First-principles data

LAK with a full core hole on r2SCAN geometries run on InGaZnO4 in the amorphous state, O atom (neighbours Ga at 1.85 Å (which has 4 O), In at 2.19 Å (6 O), In at 2.23 Å (6 O), In at 2.63 Å (6 O); 3.93 Å from the defect) at an O vacancy (charge +2; the missing O was bonded to 2 Ga and 1 Zn; nearest metals Ga at 2.3 Å, Zn at 2.4 Å, Ga at 2.4 Å, Ga at 3.1 Å and In at 3.5 Å), 1 eV broadening, energy scale calibrated to ZnO's measured peak (remark: such values missed their lab check; a learned potential made the glass) finished: O K-edge onset energy (σ = 0.25 Mb) = 531.97 eV, intensity-weighted mean energy of the O K-edge absorption (528–548 eV) = 538.30 eV, 1st peak energy in O K-XANES (of 3 peaks) = 533.7 eV, O K-edge XAS peak position (peak 2 of 3) = 538.0 eV, energy of the 3rd of 3 peaks in the O K-edge XAS spectrum = 546.1 eV
LAK with a full core hole on r2SCAN geometries run on amorphous indium-zinc oxide (1:3 In:Zn), O atom (neighbours Zn at 1.95 Å (which has 4 O), Zn at 2.01 Å (4 O), Zn at 2.01 Å (3 O), In at 2.08 Å (5 O); 2.77 Å from the defect) at an O vacancy (charge 0; the missing O was bonded to 1 In and 3 Zn; nearest metals Zn at 1.6 Å, Zn at 1.8 Å, In at 1.9 Å, Zn at 3.1 Å and Zn at 3.2 Å), 1 eV broadening, energy scale calibrated to ZnO's measured peak (remark: such values missed their lab check; a learned potential made the glass; it may ionize in a larger cell) finished: O K-edge onset energy (σ = 0.25 Mb) = 531.61 eV, intensity-weighted mean energy of the O K-edge absorption (528–548 eV) = 538.88 eV, 1st peak energy in O K-XANES (of 4 peaks) = 533.6 eV, O K-edge XAS peak position (peak 2 of 4) = 538.6 eV, energy of the 3rd of 4 peaks in the O K-edge XAS spectrum = 543.5 eV, position of the 4th of 4 absorption peaks at the O K edge = 547.2 eV